Computed values

clean TiN(100) surface, reaction C5H13O2Si* + H2O → C5H14O3Si + H* at a full inhibitor layer of trimethoxy(propyl)silane (bound by Si(nPr)(OMe)3 → SiC5H13O2* + CH3O*; 1.7 per nm²), at a gas pressure of 10 Pa, in a 1.78 nm² simulation cell
functional: transition-state theory on optB88-vdW//r2SCAN+rVV10
remark: r2SCAN+rVV10 missed its lab check on layers' densities and losses; its electronic state is in doubt; other bonds change too
log10 of the reverse rate constant in s⁻¹ at 250 °C: 2.7
Arrhenius desorption energy E_des of the gaseous product, T = 250 °C: 1.19 eV
decadic logarithm of the rate constant for release of the gaseous product from the surface in s⁻¹ at 250 °C: 9.7

amorphous SiO2 surface with an OH density of 4.1 nm⁻², Co(CO)3(NO) adsorbed, 1.45 nm² supercell
functional: r2SCAN+rVV10
remark: not checked against measurements; one patch of a glass that a learned potential made; the slab has a lower form
adsorption energy for molecular (undissociated) adsorption, negative if favorable: -0.70 eV